Relaxed structures from a DFT study of Cr at the coincidence interface of Mo(110) with Ti-terminated TiN(111)

They can include metastable forms and reference structures, such as a clean host or a free molecule. Learned potentials proposed many of the starting structures, and made any amorphous part.

A periodic cell (CrMo83N39Ti52, net moment 1.2 μB), relaxed in r2SCAN with the first 40 atoms held:
175
Lattice="7.2762 2.5725 0 -1.819 12.8626 0 1.4082 1.3979 23.1221" pbc="T T T"
N 3.259 3.461 18.85
N 6.189 3.461 18.849
N 0.016 13.747 18.849
N 1.681 6.017 18.855
N 4.643 6.024 18.851
N 7.595 6.029 18.851
N 3.031 8.578 18.867
N 5.992 8.583 18.862
N 7.358 11.148 18.868
N 1.496 11.155 18.86
N 4.421 11.15 18.865
N 2.935 13.741 18.851
N 5.852 13.734 18.855
Ti 1.846 2.611 20.042
Ti 4.768 2.605 20.049
Ti 3.209 5.189 20.025
Ti 6.176 5.189 20.032
Ti 1.546 7.737 20.031
Ti 4.521 7.745 20.024
Ti 7.502 7.755 20.022
Ti 2.92 10.304 20.05
Ti 5.861 10.306 20.041
Ti -0.001 10.304 20.053
Ti 1.472 12.885 20.053
Ti 4.369 12.88 20.054
Ti 5.852 15.462 20.052
Mo 3.229 3.897 22.427
Mo 5.931 3.897 22.409
Mo 2.426 6.517 22.389
Mo 5.132 6.501 22.402
Mo 7.82 6.482 22.423
Mo 1.534 9.121 22.399
Mo 4.26 9.118 22.399
Mo 6.982 9.105 22.392
Mo 0.562 11.66 22.371
Mo 3.323 11.675 22.378
Mo 6.073 11.687 22.39
Mo -0.437 14.193 22.389
Mo 2.311 14.204 22.375
Mo 5.072 14.217 22.37
Mo 0.957 1.243 1.497
Mo 0.059 3.823 1.527
Mo 2.778 3.821 1.519
Mo 5.503 3.819 1.508
Mo 1.898 6.395 1.512
Mo 4.618 6.395 1.523
Mo 0.983 8.974 1.474
Mo 3.717 8.971 1.483
Mo 6.448 8.968 1.495
Mo 0.053 11.543 1.471
Mo 2.788 11.546 1.467
Mo 5.524 11.547 1.471
Mo 1.868 14.107 1.486
Mo 4.598 14.11 1.475
Mo 1.884 2.534 3.728
Mo 4.608 2.535 3.721
Mo 0.974 5.109 3.73
Mo 3.705 5.108 3.735
Mo 6.433 5.106 3.732
Mo 0.067 7.682 3.715
Mo 2.792 7.684 3.718
Mo 5.52 7.683 3.724
Mo -0.843 10.254 3.702
Mo 1.888 10.254 3.704
Mo 4.615 10.255 3.707
Mo 0.969 12.826 3.708
Mo 3.701 12.828 3.704
Mo 5.515 15.4 3.717
Mo 0.978 8.968 5.941
Mo 3.711 8.964 5.95
Mo 0.07 11.545 5.945
Mo 2.795 11.544 5.94
Mo 5.522 11.544 5.939
Mo 0.983 1.252 5.961
Mo 0.065 3.823 5.965
Mo 2.796 3.825 5.969
Mo 5.527 3.827 5.971
Mo 1.888 6.394 5.957
Mo 4.613 6.397 5.96
Mo 6.436 8.966 5.95
Mo 1.892 14.119 5.96
Mo 4.621 14.117 5.95
Mo 1.898 10.258 8.144
Mo 4.617 10.252 8.146
Mo 1.883 2.547 8.211
Mo 4.626 2.539 8.197
Mo 0.968 5.104 8.19
Mo 3.702 5.106 8.203
Mo 6.436 5.103 8.193
Mo 0.057 7.681 8.152
Mo 2.783 7.681 8.17
Mo 5.527 7.665 8.2
Mo -0.825 10.26 8.155
Mo 0.993 12.838 8.176
Mo 3.724 12.836 8.166
Mo 5.54 15.41 8.188
Mo 1.032 1.279 10.409
Mo 2.783 3.814 10.41
Mo 5.565 3.857 10.415
Mo 1.803 6.328 10.386
Mo 4.567 6.363 10.397
Cr 7.328 6.352 10.379
Mo 3.654 8.941 10.398
Mo 6.377 8.927 10.39
Mo 0.939 8.96 10.39
Mo 0.145 11.586 10.366
Mo 2.837 11.575 10.357
Mo 5.52 11.557 10.372
Mo 1.972 14.154 10.403
Mo 4.707 14.157 10.386
Ti 1.806 2.605 12.718
Ti 4.707 2.597 12.727
Ti 0.334 5.172 12.707
Ti 3.271 5.18 12.726
Ti 6.185 5.18 12.721
Ti 1.699 7.741 12.75
Ti 1.421 12.877 12.734
Ti 4.355 12.871 12.744
Ti 5.787 15.456 12.727
Ti 4.654 7.755 12.756
Ti 0.035 10.293 12.752
Ti 3.011 10.299 12.758
Ti 5.995 10.303 12.755
N 3.255 1.74 13.927
N 1.771 4.333 13.908
N 4.699 4.325 13.917
N 7.614 4.318 13.923
N 0.222 6.894 13.907
N 3.174 6.904 13.913
N 6.117 6.907 13.901
N 1.568 9.459 13.926
N 4.532 9.47 13.923
N 0.008 12.021 13.93
N 2.942 12.024 13.931
N 5.888 12.027 13.929
N 4.357 14.596 13.93
Ti 3.223 3.464 15.124
Ti 6.147 3.459 15.125
Ti 1.7 6.044 15.127
Ti 4.639 6.042 15.127
Ti 7.568 6.043 15.12
Ti 0.133 8.605 15.137
Ti 3.084 8.611 15.139
Ti 6.036 8.612 15.131
Ti 1.51 11.17 15.131
Ti 4.46 11.171 15.135
Ti -0.022 13.746 15.123
Ti 2.909 13.74 15.125
Ti 5.845 13.741 15.126
N 1.791 2.6 16.381
N 4.718 2.598 16.386
N 3.196 5.17 16.38
N 6.136 5.172 16.38
N 1.627 7.739 16.39
N 4.579 7.741 16.386
N 7.528 7.741 16.381
N 0.065 10.311 16.397
N 3.006 10.312 16.398
N 5.953 10.312 16.394
N 1.475 12.885 16.393
N 4.406 12.884 16.396
N 5.826 15.459 16.39
Ti 1.746 4.311 17.645
Ti 4.692 4.314 17.65
Ti 3.121 6.873 17.642
Ti 6.073 6.879 17.643
Ti 1.562 9.437 17.648
Ti 4.502 9.437 17.646
Ti 7.447 9.44 17.642
Ti 7.631 4.315 17.652
Ti 0.047 12.02 17.652
Ti 2.973 12.017 17.651
Ti 5.903 12.013 17.65
Ti 1.469 14.603 17.654
Ti 4.397 14.599 17.653

A periodic cell (CrMo83N39Ti52, net moment 1.2 μB), relaxed in r2SCAN with the first 40 atoms held:
175
Lattice="7.2762 2.5725 0 -1.819 12.8626 0 1.4082 1.3979 23.1221" pbc="T T T"
N 3.259 3.461 18.85
N 6.189 3.461 18.849
N 0.016 13.747 18.849
N 1.681 6.017 18.855
N 4.643 6.024 18.851
N 7.595 6.029 18.851
N 3.031 8.578 18.867
N 5.992 8.583 18.862
N 7.358 11.148 18.868
N 1.496 11.155 18.86
N 4.421 11.15 18.865
N 2.935 13.741 18.851
N 5.852 13.734 18.855
Ti 1.846 2.611 20.042
Ti 4.768 2.605 20.049
Ti 3.209 5.189 20.025
Ti 6.176 5.189 20.032
Ti 1.546 7.737 20.031
Ti 4.521 7.745 20.024
Ti 7.502 7.755 20.022
Ti 2.92 10.304 20.05
Ti 5.861 10.306 20.041
Ti -0.001 10.304 20.053
Ti 1.472 12.885 20.053
Ti 4.369 12.88 20.054
Ti 5.852 15.462 20.052
Mo 3.229 3.897 22.427
Mo 5.931 3.897 22.409
Mo 2.426 6.517 22.389
Mo 5.132 6.501 22.402
Mo 7.82 6.482 22.423
Mo 1.534 9.121 22.399
Mo 4.26 9.118 22.399
Mo 6.982 9.105 22.392
Mo 0.562 11.66 22.371
Mo 3.323 11.675 22.378
Mo 6.073 11.687 22.39
Mo -0.437 14.193 22.389
Mo 2.311 14.204 22.375
Mo 5.072 14.217 22.37
Mo 0.96 1.244 1.497
Mo 0.062 3.823 1.528
Mo 2.782 3.822 1.519
Mo 5.507 3.819 1.509
Mo 1.9 6.396 1.511
Mo 4.621 6.396 1.523
Mo 0.985 8.976 1.474
Mo 3.719 8.973 1.484
Mo 6.45 8.971 1.495
Mo 0.056 11.544 1.47
Mo 2.791 11.548 1.467
Mo 5.526 11.549 1.47
Mo 1.87 14.107 1.487
Mo 4.601 14.112 1.476
Mo 1.89 2.535 3.729
Mo 4.614 2.537 3.722
Mo 0.979 5.112 3.728
Mo 3.71 5.109 3.732
Mo 6.439 5.108 3.732
Mo 0.071 7.685 3.713
Mo 2.796 7.685 3.717
Mo 5.524 7.686 3.724
Mo -0.837 10.257 3.702
Mo 1.892 10.257 3.705
Mo 4.62 10.258 3.708
Mo 0.976 12.829 3.71
Mo 3.707 12.829 3.705
Mo 5.522 15.4 3.718
Mo 0.984 8.974 5.939
Mo 3.714 8.973 5.944
Mo 0.079 11.545 5.948
Mo 2.804 11.547 5.943
Mo 5.531 11.548 5.94
Mo 0.99 1.253 5.965
Mo 0.072 3.827 5.965
Mo 2.802 3.827 5.967
Mo 5.533 3.826 5.968
Mo 1.893 6.402 5.958
Mo 4.621 6.4 5.96
Mo 6.444 8.973 5.951
Mo 1.904 14.113 5.962
Mo 4.628 14.117 5.952
Mo 4.63 10.264 8.15
Mo 1.905 2.536 8.2
Mo 4.639 2.541 8.195
Mo 0.975 5.111 8.189
Mo 3.709 5.107 8.196
Mo 6.446 5.108 8.2
Mo 0.054 7.698 8.163
Mo 2.787 7.689 8.162
Mo 5.515 7.686 8.179
Mo -0.811 10.266 8.155
Mo 1.912 10.26 8.153
Mo 1.01 12.837 8.183
Mo 3.751 12.829 8.181
Mo 5.554 15.405 8.191
Cr 5.536 11.574 10.331
Mo 1.044 1.269 10.414
Mo 2.788 3.813 10.41
Mo 5.554 3.825 10.413
Mo 1.835 6.37 10.384
Mo 4.562 6.365 10.388
Mo 7.309 6.372 10.399
Mo 6.39 8.939 10.382
Mo 0.955 8.972 10.39
Mo 3.68 8.98 10.397
Mo 0.161 11.568 10.372
Mo 2.872 11.575 10.371
Mo 1.985 14.136 10.405
Mo 4.726 14.152 10.383
Ti 1.81 2.599 12.728
Ti 4.706 2.595 12.728
Ti 0.339 5.178 12.733
Ti 3.271 5.179 12.728
Ti 6.185 5.176 12.727
Ti 4.663 7.749 12.743
Ti 5.983 10.309 12.72
Ti 1.419 12.877 12.737
Ti 4.34 12.872 12.723
Ti 5.785 15.452 12.727
Ti 1.689 7.743 12.755
Ti 0.031 10.299 12.751
Ti 2.994 10.293 12.769
N 3.254 1.738 13.932
N 1.772 4.33 13.916
N 4.695 4.323 13.921
N 7.613 4.316 13.927
N 0.208 6.906 13.905
N 3.173 6.906 13.912
N 6.117 6.907 13.911
N 1.561 9.46 13.932
N 4.531 9.471 13.912
N 0.004 12.02 13.932
N 2.939 12.023 13.931
N 5.88 12.027 13.907
N 4.355 14.593 13.928
Ti 3.22 3.465 15.128
Ti 6.147 3.459 15.127
Ti 1.697 6.045 15.13
Ti 4.636 6.045 15.129
Ti 7.568 6.041 15.128
Ti 0.126 8.605 15.128
Ti 3.083 8.61 15.138
Ti 6.029 8.618 15.129
Ti 1.508 11.169 15.134
Ti 4.457 11.174 15.126
Ti -0.024 13.743 15.127
Ti 2.908 13.74 15.124
Ti 5.84 13.737 15.12
N 1.79 2.599 16.384
N 4.718 2.597 16.387
N 3.194 5.171 16.381
N 6.134 5.171 16.381
N 1.624 7.742 16.388
N 4.578 7.742 16.385
N 7.526 7.743 16.381
N 0.062 10.31 16.396
N 3.005 10.312 16.396
N 5.95 10.313 16.391
N 1.475 12.884 16.394
N 4.404 12.883 16.394
N 5.824 15.457 16.39
Ti 1.747 4.311 17.647
Ti 3.121 6.874 17.641
Ti 6.073 6.88 17.642
Ti 1.56 9.436 17.648
Ti 4.501 9.438 17.646
Ti 7.446 9.441 17.641
Ti 5.902 12.012 17.648
Ti 4.692 4.314 17.651
Ti 7.631 4.315 17.654
Ti 0.045 12.02 17.653
Ti 2.973 12.016 17.651
Ti 1.469 14.603 17.655
Ti 4.398 14.598 17.652

A periodic cell (CrMo83N39Ti52, net moment 1 μB), relaxed in r2SCAN with the first 40 atoms held:
175
Lattice="7.2762 2.5725 0 -1.819 12.8626 0 1.4082 1.3979 23.1221" pbc="T T T"
N 3.259 3.461 18.85
N 6.189 3.461 18.849
N 0.016 13.747 18.849
N 1.681 6.017 18.855
N 4.643 6.024 18.851
N 7.595 6.029 18.851
N 3.031 8.578 18.867
N 5.992 8.583 18.862
N 7.358 11.148 18.868
N 1.496 11.155 18.86
N 4.421 11.15 18.865
N 2.935 13.741 18.851
N 5.852 13.734 18.855
Ti 1.846 2.611 20.042
Ti 4.768 2.605 20.049
Ti 3.209 5.189 20.025
Ti 6.176 5.189 20.032
Ti 1.546 7.737 20.031
Ti 4.521 7.745 20.024
Ti 7.502 7.755 20.022
Ti 2.92 10.304 20.05
Ti 5.861 10.306 20.041
Ti -0.001 10.304 20.053
Ti 1.472 12.885 20.053
Ti 4.369 12.88 20.054
Ti 5.852 15.462 20.052
Mo 3.229 3.897 22.427
Mo 5.931 3.897 22.409
Mo 2.426 6.517 22.389
Mo 5.132 6.501 22.402
Mo 7.82 6.482 22.423
Mo 1.534 9.121 22.399
Mo 4.26 9.118 22.399
Mo 6.982 9.105 22.392
Mo 0.562 11.66 22.371
Mo 3.323 11.675 22.378
Mo 6.073 11.687 22.39
Mo -0.437 14.193 22.389
Mo 2.311 14.204 22.375
Mo 5.072 14.217 22.37
Mo 0.947 1.242 1.497
Mo 0.049 3.822 1.526
Mo 2.768 3.82 1.52
Mo 5.494 3.817 1.507
Mo 1.887 6.394 1.511
Mo 4.607 6.394 1.525
Mo 0.974 8.974 1.475
Mo 3.707 8.97 1.483
Mo 6.438 8.968 1.497
Mo 0.044 11.542 1.469
Mo 2.778 11.546 1.468
Mo 5.514 11.547 1.47
Mo 1.859 14.106 1.484
Mo 4.589 14.11 1.476
Mo 1.868 2.535 3.727
Mo 4.591 2.535 3.722
Mo 0.957 5.109 3.73
Mo 3.688 5.109 3.731
Mo 6.417 5.106 3.733
Mo 0.048 7.684 3.713
Mo 2.773 7.684 3.72
Mo 5.502 7.684 3.725
Mo -0.861 10.255 3.701
Mo 1.869 10.255 3.703
Mo 4.597 10.256 3.709
Mo 0.952 12.827 3.711
Mo 3.684 12.827 3.704
Mo 5.499 15.4 3.716
Mo 0.948 8.974 5.946
Mo 3.681 8.971 5.947
Mo 0.043 11.543 5.943
Mo 2.767 11.546 5.941
Mo 5.496 11.547 5.94
Mo 4.594 14.116 5.949
Mo 0.955 1.25 5.966
Mo 0.04 3.823 5.966
Mo 2.771 3.82 5.971
Mo 5.499 3.824 5.966
Mo 1.861 6.396 5.957
Mo 4.587 6.396 5.962
Mo 6.41 8.97 5.951
Mo 1.866 14.114 5.957
Mo 1.857 10.261 8.147
Mo 4.579 10.262 8.146
Mo 1.867 2.536 8.201
Mo 4.609 2.531 8.204
Mo 0.935 5.106 8.192
Mo 3.671 5.103 8.197
Mo 6.406 5.103 8.201
Mo 0.021 7.689 8.157
Mo 2.746 7.685 8.169
Mo 5.478 7.682 8.183
Mo -0.876 10.274 8.169
Mo 0.96 12.835 8.18
Mo 3.69 12.837 8.167
Mo 5.509 15.408 8.181
Cr 4.644 14.165 10.341
Mo 0.986 1.246 10.411
Mo 2.75 3.805 10.41
Mo 5.52 3.817 10.409
Mo 1.786 6.357 10.385
Mo 4.521 6.358 10.392
Mo 7.269 6.369 10.404
Mo 6.337 8.937 10.386
Mo 0.893 8.974 10.397
Mo 3.614 8.953 10.393
Mo 0.074 11.576 10.37
Mo 2.796 11.594 10.361
Mo 5.467 11.569 10.379
Mo 1.939 14.142 10.401
Ti 1.809 2.593 12.725
Ti 4.706 2.589 12.718
Ti 0.352 5.174 12.732
Ti 3.277 5.173 12.727
Ti 6.185 5.168 12.723
Ti 4.683 7.746 12.74
Ti 1.43 12.872 12.735
Ti 4.375 12.871 12.715
Ti 5.793 15.449 12.726
Ti 1.72 7.74 12.752
Ti 0.07 10.287 12.769
Ti 3.038 10.297 12.756
Ti 6.02 10.308 12.756
N 3.262 1.734 13.927
N 1.779 4.323 13.917
N 4.7 4.316 13.919
N 7.62 4.308 13.923
N 0.236 6.9 13.913
N 3.189 6.902 13.912
N 6.127 6.9 13.913
N 1.589 9.46 13.929
N 4.551 9.469 13.917
N 0.018 12.02 13.932
N 2.962 12.025 13.921
N 5.903 12.03 13.925
N 4.365 14.591 13.913
Ti 3.228 3.459 15.126
Ti 6.153 3.452 15.12
Ti 1.707 6.041 15.132
Ti 4.644 6.039 15.129
Ti 7.575 6.034 15.126
Ti 0.147 8.603 15.14
Ti 3.096 8.611 15.136
Ti 6.043 8.614 15.134
Ti 1.525 11.171 15.132
Ti 4.473 11.175 15.13
Ti -0.013 13.739 15.126
Ti 2.923 13.739 15.117
Ti 5.855 13.739 15.123
N 1.795 2.596 16.384
N 4.723 2.595 16.386
N 3.202 5.167 16.381
N 6.139 5.168 16.381
N 1.636 7.739 16.39
N 4.586 7.739 16.385
N 7.534 7.739 16.382
N 0.072 10.312 16.396
N 3.015 10.312 16.395
N 5.96 10.312 16.394
N 1.483 12.884 16.393
N 4.412 12.884 16.394
N 5.83 15.456 16.389
Ti 1.749 4.31 17.647
Ti 4.695 4.312 17.65
Ti 3.124 6.873 17.641
Ti 6.076 6.879 17.643
Ti 1.565 9.437 17.648
Ti 4.505 9.437 17.645
Ti 7.45 9.44 17.643
Ti 2.976 12.016 17.65
Ti 5.906 12.012 17.649
Ti 7.633 4.314 17.653
Ti 0.049 12.02 17.653
Ti 1.471 14.602 17.654
Ti 4.399 14.598 17.652

A periodic cell (CrMo83N39Ti52, net moment 0.8 μB), relaxed in r2SCAN with the first 40 atoms held:
175
Lattice="7.2762 2.5725 0 -1.819 12.8626 0 1.4082 1.3979 23.1221" pbc="T T T"
N 3.259 3.461 18.85
N 6.189 3.461 18.849
N 0.016 13.747 18.849
N 1.681 6.017 18.855
N 4.643 6.024 18.851
N 7.595 6.029 18.851
N 3.031 8.578 18.867
N 5.992 8.583 18.862
N 7.358 11.148 18.868
N 1.496 11.155 18.86
N 4.421 11.15 18.865
N 2.935 13.741 18.851
N 5.852 13.734 18.855
Ti 1.846 2.611 20.042
Ti 4.768 2.605 20.049
Ti 3.209 5.189 20.025
Ti 6.176 5.189 20.032
Ti 1.546 7.737 20.031
Ti 4.521 7.745 20.024
Ti 7.502 7.755 20.022
Ti 2.92 10.304 20.05
Ti 5.861 10.306 20.041
Ti -0.001 10.304 20.053
Ti 1.472 12.885 20.053
Ti 4.369 12.88 20.054
Ti 5.852 15.462 20.052
Mo 3.229 3.897 22.427
Mo 5.931 3.897 22.409
Mo 2.426 6.517 22.389
Mo 5.132 6.501 22.402
Mo 7.82 6.482 22.423
Mo 1.534 9.121 22.399
Mo 4.26 9.118 22.399
Mo 6.982 9.105 22.392
Mo 0.562 11.66 22.371
Mo 3.323 11.675 22.378
Mo 6.073 11.687 22.39
Mo -0.437 14.193 22.389
Mo 2.311 14.204 22.375
Mo 5.072 14.217 22.37
Mo 0.951 1.243 1.496
Mo 0.052 3.822 1.527
Mo 2.772 3.82 1.52
Mo 5.497 3.818 1.508
Mo 1.891 6.394 1.512
Mo 4.611 6.395 1.524
Mo 0.977 8.974 1.474
Mo 3.71 8.972 1.484
Mo 6.441 8.969 1.496
Mo 0.047 11.542 1.47
Mo 2.782 11.546 1.468
Mo 5.517 11.548 1.47
Mo 1.861 14.107 1.486
Mo 4.591 14.111 1.476
Mo 1.873 2.535 3.728
Mo 4.598 2.536 3.723
Mo 0.963 5.111 3.729
Mo 3.694 5.107 3.734
Mo 6.423 5.107 3.732
Mo 0.053 7.685 3.714
Mo 2.78 7.684 3.719
Mo 5.509 7.684 3.725
Mo -0.855 10.255 3.702
Mo 1.874 10.256 3.705
Mo 4.603 10.256 3.708
Mo 0.958 12.828 3.709
Mo 3.69 12.828 3.703
Mo 5.504 15.4 3.718
Mo 0.959 8.973 5.942
Mo 3.691 8.971 5.946
Mo 0.051 11.547 5.946
Mo 2.777 11.548 5.941
Mo 5.503 11.55 5.943
Mo 0.964 1.252 5.964
Mo 0.05 3.821 5.969
Mo 2.778 3.824 5.968
Mo 5.508 3.822 5.972
Mo 1.87 6.396 5.957
Mo 4.597 6.396 5.962
Mo 6.42 8.97 5.951
Mo 1.876 14.116 5.957
Mo 4.604 14.116 5.951
Mo 1.875 10.264 8.146
Mo 4.59 10.263 8.146
Mo 1.887 2.526 8.211
Mo 4.606 2.538 8.197
Mo 0.947 5.104 8.193
Mo 3.681 5.102 8.198
Mo 6.419 5.104 8.203
Mo 0.034 7.687 8.153
Mo 2.759 7.686 8.169
Mo 5.488 7.682 8.182
Mo -0.848 10.264 8.157
Mo 0.974 12.841 8.179
Mo 3.689 12.85 8.18
Mo 5.519 15.407 8.192
Mo 1.022 1.269 10.411
Mo 2.768 3.798 10.408
Mo 5.51 3.806 10.415
Mo 1.799 6.354 10.384
Mo 4.532 6.357 10.392
Mo 7.278 6.364 10.403
Mo 6.351 8.937 10.387
Mo 0.913 8.973 10.393
Mo 3.629 8.954 10.393
Mo 0.131 11.608 10.367
Mo 2.802 11.599 10.359
Mo 5.487 11.567 10.38
Cr 1.941 14.153 10.373
Mo 4.665 14.155 10.386
Ti 1.809 2.595 12.721
Ti 4.705 2.59 12.718
Ti 0.349 5.175 12.733
Ti 3.275 5.172 12.724
Ti 6.185 5.171 12.724
Ti 4.678 7.746 12.742
Ti 1.429 12.878 12.713
Ti 5.788 15.451 12.726
Ti 1.712 7.743 12.751
Ti 0.049 10.293 12.752
Ti 3.028 10.3 12.754
Ti 6.012 10.304 12.759
Ti 4.375 12.865 12.754
N 3.26 1.734 13.915
N 1.777 4.324 13.915
N 4.7 4.315 13.917
N 7.617 4.313 13.924
N 0.232 6.9 13.913
N 3.184 6.903 13.91
N 6.124 6.901 13.913
N 1.58 9.463 13.925
N 4.544 9.467 13.918
N 0.019 12.022 13.923
N 2.949 12.025 13.925
N 5.9 12.027 13.932
N 4.361 14.594 13.929
Ti 3.226 3.458 15.122
Ti 6.152 3.454 15.125
Ti 1.706 6.042 15.131
Ti 4.641 6.038 15.127
Ti 7.574 6.037 15.128
Ti 0.142 8.605 15.138
Ti 3.093 8.61 15.136
Ti 6.039 8.614 15.135
Ti 1.52 11.171 15.127
Ti 4.466 11.172 15.135
Ti -0.013 13.742 15.118
Ti 2.914 13.739 15.12
Ti 5.853 13.742 15.127
N 1.794 2.596 16.383
N 4.721 2.596 16.385
N 3.2 5.168 16.38
N 6.138 5.169 16.381
N 1.633 7.739 16.39
N 4.583 7.739 16.384
N 7.532 7.74 16.382
N 0.07 10.312 16.396
N 3.011 10.312 16.396
N 5.958 10.312 16.395
N 1.479 12.884 16.392
N 4.41 12.884 16.395
N 5.829 15.458 16.389
Ti 1.749 4.31 17.646
Ti 4.694 4.313 17.65
Ti 3.123 6.874 17.642
Ti 6.075 6.879 17.643
Ti 1.564 9.438 17.647
Ti 4.504 9.437 17.645
Ti 7.45 9.44 17.643
Ti 7.633 4.313 17.652
Ti 0.048 12.021 17.651
Ti 2.975 12.016 17.65
Ti 5.905 12.012 17.65
Ti 1.47 14.602 17.653
Ti 4.398 14.597 17.653

A slab (CrMo83N39Ti52, net moment 10.2 μB), relaxed in r2SCAN with the first 40 atoms held:
175
Lattice="7.2762 2.5725 0 -1.819 12.8626 0 0 0 33.65" pbc="T T F"
N 1.835 0.884 12.577
N 0.319 3.456 12.578
N 3.259 3.461 12.578
N 6.189 3.461 12.577
N 1.681 6.017 12.583
N 4.643 6.024 12.578
N 0.082 8.575 12.595
N 3.031 8.578 12.595
N 5.992 8.583 12.59
N -1.424 11.161 12.583
N 1.496 11.155 12.588
N 4.421 11.15 12.592
N 2.935 13.741 12.579
Ti 1.846 2.611 13.77
Ti 4.768 2.605 13.777
Ti 0.226 5.182 13.75
Ti 3.209 5.189 13.752
Ti 6.176 5.189 13.76
Ti 1.546 7.737 13.759
Ti 4.521 7.745 13.751
Ti -0.001 10.304 13.781
Ti 2.92 10.304 13.777
Ti 5.861 10.306 13.769
Ti -1.424 12.889 13.78
Ti 1.472 12.885 13.781
Ti 4.369 12.88 13.781
Mo 1.382 1.33 16.116
Mo 5.931 3.897 16.137
Mo -0.294 6.532 16.12
Mo 2.426 6.517 16.117
Mo 5.132 6.501 16.129
Mo -1.203 9.114 16.118
Mo 1.534 9.121 16.127
Mo 4.26 9.118 16.127
Mo 0.562 11.66 16.099
Mo 3.323 11.675 16.106
Mo 2.311 14.204 16.103
Mo 5.072 14.217 16.098
Mo 0.544 3.909 16.151
Mo 3.229 3.897 16.155
Ti 1.795 2.604 6.5
Ti 4.732 2.603 6.501
Ti 0.252 5.179 6.499
Ti 3.193 5.178 6.499
Ti 6.132 5.177 6.5
Ti 1.647 7.751 6.5
Ti 4.588 7.751 6.5
Ti 0.105 10.322 6.502
Ti 3.043 10.323 6.502
Ti 5.983 10.323 6.502
Ti -1.427 12.893 6.501
Ti 1.509 12.893 6.502
Ti 4.445 12.894 6.502
N 0.342 1.745 7.635
N 3.278 1.745 7.637
N 1.742 4.318 7.634
N 4.68 4.318 7.634
N 0.196 6.888 7.636
N 3.137 6.89 7.635
N 6.078 6.891 7.634
N 1.591 9.459 7.639
N 4.531 9.46 7.637
N 0.055 12.032 7.64
N 2.992 12.032 7.641
N 5.929 12.031 7.64
N 4.395 14.606 7.639
Ti 1.824 0.884 8.855
Ti 0.289 3.459 8.851
Ti 3.228 3.459 8.852
Ti 6.165 3.458 8.854
Ti 1.683 6.03 8.852
Ti 4.625 6.031 8.851
Ti 0.136 8.598 8.857
Ti 3.076 8.599 8.855
Ti 6.017 8.601 8.854
Ti -1.401 11.171 8.857
Ti 1.536 11.169 8.858
Ti 4.473 11.169 8.858
Ti 2.94 13.745 8.857
N 1.789 2.6 10.114
N 4.723 2.6 10.116
N 0.242 5.168 10.114
N 3.186 5.169 10.113
N 6.127 5.171 10.113
N 1.625 7.738 10.118
N 4.571 7.739 10.115
N 0.079 10.311 10.122
N 3.017 10.31 10.122
N 5.958 10.31 10.121
N -1.441 12.889 10.118
N 1.49 12.887 10.12
N 4.422 12.885 10.121
Ti 0.354 1.742 11.386
Ti 3.289 1.742 11.386
Ti 1.744 4.31 11.38
Ti 4.69 4.313 11.383
Ti 0.168 6.869 11.377
Ti 3.118 6.873 11.375
Ti 6.07 6.878 11.376
Ti 1.562 9.44 11.381
Ti 4.5 9.439 11.379
Ti 0.05 12.024 11.383
Ti 2.976 12.02 11.382
Ti 5.905 12.016 11.381
Ti 4.399 14.601 11.385
Mo -0.367 2.647 18.348
Mo 2.363 2.641 18.343
Mo 5.094 2.641 18.331
Mo 0.58 7.799 18.344
Mo -0.346 10.376 18.317
Mo 2.39 10.375 18.324
Mo 5.124 10.373 18.331
Mo -1.27 12.936 18.322
Mo 1.463 12.94 18.316
Mo 4.196 12.945 18.316
Mo 1.466 5.225 18.369
Mo 4.185 5.221 18.364
Mo 3.306 7.797 18.355
Mo 6.025 7.799 18.37
Mo 1.463 1.361 20.556
Mo 0.562 3.933 20.571
Mo 3.288 3.932 20.567
Mo 6.016 3.93 20.566
Mo -0.351 6.513 20.567
Mo 2.379 6.512 20.571
Mo 5.109 6.508 20.572
Mo -1.256 9.085 20.557
Mo 1.471 9.085 20.556
Mo 4.195 9.089 20.567
Mo 0.561 11.654 20.556
Mo 3.293 11.656 20.556
Mo 2.375 14.223 20.557
Mo 5.105 14.224 20.556
Mo -0.35 2.649 22.799
Mo 2.38 2.645 22.802
Mo 5.105 2.65 22.794
Mo 1.47 5.224 22.797
Mo 4.198 5.223 22.797
Mo 0.56 7.802 22.801
Mo 3.29 7.798 22.797
Mo 6.019 7.798 22.796
Mo -0.347 10.367 22.788
Mo 2.381 10.372 22.795
Mo 5.112 10.369 22.794
Mo -1.26 12.937 22.796
Mo 1.466 12.941 22.79
Mo 4.197 12.941 22.793
Mo 1.473 1.365 25.03
Mo 0.559 3.936 25.037
Mo 3.288 3.935 25.032
Mo 6.015 3.935 25.037
Mo -0.348 6.511 25.032
Mo 2.381 6.51 25.037
Mo 5.108 6.509 25.039
Mo 1.466 9.082 25.031
Mo 4.201 9.085 25.038
Mo 3.277 11.643 25.01
Mo 0.56 11.655 25.032
Mo 5.119 14.24 25.009
Mo -1.274 9.096 25.052
Mo 2.394 14.214 25.052
Mo 2.382 10.394 27.14
Mo -1.263 12.916 27.14
Mo -0.338 2.645 27.154
Mo 2.387 2.65 27.163
Mo 5.088 2.687 27.16
Mo 1.472 5.224 27.157
Mo 4.204 5.227 27.162
Mo 0.553 7.798 27.162
Mo 3.279 7.802 27.154
Mo 6.015 7.794 27.161
Mo 5.126 10.334 27.159
Mo -0.306 10.353 27.16
Cr 4.198 12.941 27.179
Mo 1.425 12.956 27.16
